With r2SCAN+rVV10, we obtain for PdCrSe3 (space group P-3, #147) a density ρ of 6.53 g/cc, a decomposition energy (negative if stable) of 42 meV/atom, an energy of cohesion of 3.81 eV atom⁻¹ and a density of states at the Fermi energy of 0.37 per eV per atom.